Gd2La2O3N (Pm) | SevenNet-l3i5 (machine-learned potential) (remark: doubtful: the cell and its end members may not have kept one structure) | energy of mixing from GdLaO2 and GdLaN2 in the R-3m structure -36.61 meV/atom